Simulation summary

## tetragonal NbRu₅C₄ in P4/mmm, no. 123
PBEsol results
remark: doubtful
density of states within about 0.2 eV of the Fermi energy: 0.622 states/eV per atom

## A15 V₃Ge in Pm3̄n, no. 223, +3.38% shear deformation between [001] and [110]
LDA results
density of states within about 0.2 eV of the Fermi energy: 1.496 states/eV per atom
elastic strain energy: 2.119 meV per atom
shear stress σs: 2.207 GPa

## tetragonal VPd₇ in I4/mmm, no. 139
OFR2 results
density of states within about 0.2 eV of the Fermi energy: 0.973 states/eV per atom

## cubic TaCo₂ in Fd3̄m, no. 227, P = 6 GPa
PBEsol results
density of states within about 0.2 eV of the Fermi energy: 1.388 states/eV per atom
spin polarization P close to the Fermi level: -13.44 %
maximum atom-resolved spin moment: 0.274 μB